{"compound": "Pb₃Zn₂Te₅", "space_group": "R3̄m", "method": "DFT (r2SCAN)", "crystal density [g/cm³]": 7.696, "mean nearest-neighbour (NN) spacing [Å]": 3.076, "unit cell dimension a [Å]": 4.359, "unit-cell parameter c [Å]": 54.69, "average of the 6 shortest interatomic distances from the Zn site [Å]": 2.954}
{"compound": "V₃CrN₄", "space_group": "R3̄m", "method": "DFT (PBEsol)", "crystal density [g/cm³]": 6.407, "mean nearest-neighbour (NN) spacing [Å]": 2.032, "unit cell dimension a [Å]": 2.897, "unit-cell parameter c [Å]": 27.90, "average of the 6 shortest interatomic distances from the V site [Å]": 2.042}
{"compound": "Ag₂ZnGeS₂Se₂", "space_group": "Fmm2", "method": "DFT (r2SCAN)", "crystal density [g/cm³]": 5.181, "mean nearest-neighbour (NN) spacing [Å]": 2.368, "unit cell dimension a [Å]": 7.629, "b [Å]": 7.876, "unit-cell parameter c [Å]": 12.28, "average of the 4 shortest interatomic distances from the Ag site [Å]": 2.586}
{"compound": "CePt₄In", "space_group": "F4̄3m", "system": "(001)-plane biaxial strain: -1%", "method": "DFT (r2SCAN)", "crystal density [g/cm³]": 15.66, "mean nearest-neighbour (NN) spacing [Å]": 2.814, "smallest first-neighbour distance of cerium [Å]": 3.137, "maximum distance from Ce to its first-shell neighbors [Å]": 3.291, "strain perpendicular to the (001) plane [%]": 1.183}